Calculated properties

PBEsol gives the NaCd4As3(11-20) surface (R-3m, no. 166) (8.9 Å film) an electronic density of states near the Fermi level (within about 0.2 eV) of 0.056 states/eV per atom. optB88-vdW predicts that the Mg3RhAl3Si2(10-10) surface (P-62m, no. 189) (17.4 Å film) has an electronic density of states near the Fermi level (within about 0.2 eV) of 0.329 states/eV per atom. PBEsol predicts that a (110) film of Sc3Pd2Zn (about 9 Å thick, with Cu for the outermost Pd) has an electronic density of states near the Fermi level (within about 0.2 eV) of 0.975 states/eV per atom. HSE06 gives the Mg2Sn5(100) surface (P4/mbm, no. 127) (10.4 Å film) (remark: doubtful) an electronic density of states near the Fermi level (within about 0.2 eV) of 0.394 states/eV per atom. r²SCAN gives the Y2ZrCo2(100) surface (Immm, no. 71) (3.8 Å film) an electronic density of states near the Fermi level (within about 0.2 eV) of 0.650 states/eV per atom. OFR2 predicts that a sheet of Ta5Se2 (I4/mmm) (2 layers) has an electronic density of states near the Fermi level (within about 0.2 eV) of 0.653 states/eV per atom. HSE06 gives the Nb4InC2P(11-20) surface (P-6m2, no. 187) (4.8 Å film) an electronic density of states near the Fermi level (within about 0.2 eV) of 0.425 states/eV per atom. r²SCAN predicts that the CaRh2GeP(100) surface (I4mm, no. 107) (4.0 Å film) has an electronic density of states near the Fermi level (within about 0.2 eV) of 0.515 states/eV per atom. HSE06 predicts that the Zr2TiN(010) surface (Immm, no. 71) (4.1 Å film) has an electronic density of states near the Fermi level (within about 0.2 eV) of 0.482 states/eV per atom. r2SCAN+rVV10 predicts that the NiAu2Zn3(101) surface (P4/mmm, no. 123) (8.6 Å film) has an electronic density of states near the Fermi level (within about 0.2 eV) of 0.291 states/eV per atom. LDA predicts that the Y5Au4Al(110) surface (P4/mmm, no. 123) (7.5 Å film) (remark: doubtful) has an electronic density of states near the Fermi level (within about 0.2 eV) of 0.742 states/eV per atom. PBEsol gives the V3Mo3Al(001) surface (P-1, no. 2) (11.4 Å film) an electronic density of states near the Fermi level (within about 0.2 eV) of 0.954 states/eV per atom. PBEsol gives the FeAuSb4(010) surface (P21/c, no. 14) (12.8 Å film) an electronic density of states near the Fermi level (within about 0.2 eV) of 0.480 states/eV per atom, a near-EF spin polarization of 2.73 % and a largest atomic spin magnetic moment of 1.017 μ_B. HSE06 gives the Ta2NbWC2(11-20) surface (P3m1, no. 156) (6.2 Å film) an electronic density of states near the Fermi level (within about 0.2 eV) of 0.529 states/eV per atom. HSE06 gives the (110) surface of TiRh2Al3 (P4/mmm) (4.2 Å film) an electronic density of states near the Fermi level (within about 0.2 eV) of 0.528 states/eV per atom. MS1 gives Sc4Au3Sn (R-3m, no. 166) an electronic density of states near the Fermi level (within about 0.2 eV) of 0.507 states/eV per atom. SOGGA predicts that the MnFe2Ni3(100) surface (C2/m, no. 12) (14.9 Å film) has an electronic density of states near the Fermi level (within about 0.2 eV) of 1.179 states/eV per atom, a near-EF spin polarization of -59.35 % and a largest atomic spin magnetic moment of 3.199 μ_B. BEEF-vdW predicts that the (110) surface of Ti2RuAu (P4/mmm) (6.4 Å film) has an electronic density of states near the Fermi level (within about 0.2 eV) of 0.933 states/eV per atom. HSE06 gives the HfTi2C3(100) surface (I4/mmm, no. 139) (9.4 Å film) an electronic density of states near the Fermi level (within about 0.2 eV) of 0.232 states/eV per atom. GAM gives a sheet of HfTi2Se6 (P-31m) (1 layer) an electronic density of states near the Fermi level (within about 0.2 eV) of 0.290 states/eV per atom. r²SCAN predicts that the La2NiAl4Ge2(101) surface (I4/mmm, no. 139) (4.1 Å film) has an electronic density of states near the Fermi level (within about 0.2 eV) of 0.891 states/eV per atom. r²SCAN predicts that the TiNi8(110) surface (I4/mmm, no. 139) (15.8 Å film) has an electronic density of states near the Fermi level (within about 0.2 eV) of 0.903 states/eV per atom, a near-EF spin polarization of -66.50 % and a largest atomic spin magnetic moment of 0.559 μ_B. r²SCAN gives Fe5Co3Pd2 (P4/mmm) an electronic density of states near the Fermi level (within about 0.2 eV) of 0.524 states/eV per atom, a near-EF spin polarization of -53.43 %, a G_VRH of 89.26 GPa, a polycrystalline Young's modulus (Hill) of 230.7 GPa, an elastic stiffness constant C11 of 290.4 GPa and an elastic stiffness constant C12 of 99.82 GPa. r²SCAN predicts that a (100) surface slab of ZrNb2C2 (about 10 Å thick (on the ordered crystal's own axes)) has an electronic density of states near the Fermi level (within about 0.2 eV) of 0.391 states/eV per atom.